DFT results

At the LAK level, MgZrBi [No. 129] shows a calculated energy band gap of 0.0 eV.
According to HSE06+D3(BJ), C$_{10}$H$_6$Br$_6$N$_2$O$_2$ [No. 2] has a calculated energy band gap of 3.0 eV.
According to r2SCAN+rVV10, TaPt$_2$Al$_5$ [No. 139] (at the lattice parameters of TaNi$_2$Al$_5$) has a calculated energy band gap of 0.0 eV.
At the HSE06 level, Au2CdPbS4 [Pmn21] shows a calculated energy band gap of 0.6 eV.
According to r2SCAN, Hf$_4$Ga$_2$GeC [No. 164] (at the lattice parameters of Ti$_4$Ga$_2$GeC) has a calculated energy band gap of 0.0 eV.
At the PBEsol+SOC level, RuH3 [Pm-3m] (on the lattice of FeH3) shows a calculated energy band gap of 0.0 eV.
According to HSE06, TiZrBi [No. 129] has a calculated energy band gap of 0.0 eV.
At the MS2 level, Ti5TaSb2 [P-4m2] (-2% uniaxial strain along [001]) shows a calculated energy band gap of 0.0 eV.